Calculated properties

## FeCoNi3 (R3m)
r2SCAN results
transverse sound velocity vt of the polycrystalline aggregate: 3.172 km s⁻¹
Debye temperature ΘD from the average sound velocity: 477.8 K